Computed values

compound & symmetry & system & functional & isomer shift (IS) at the Np site relative to NpAl2 [mm/s] \\
\hline
HgNpO2(TeO3)2 & C2/m & 237Np Mössbauer spectrum & r²SCAN+rVV10 & -53 \\
NpTeO6 & R-3 & 237Np Mössbauer effect & r2SCAN meta-GGA & -60 \\
NaHgNpBr6 & P312 & 237Np Mössbauer effect & r2SCAN meta-GGA & 28 \\
NpCoGe & P-1 & 237Np Mössbauer effect & r2SCAN meta-GGA & 4 \\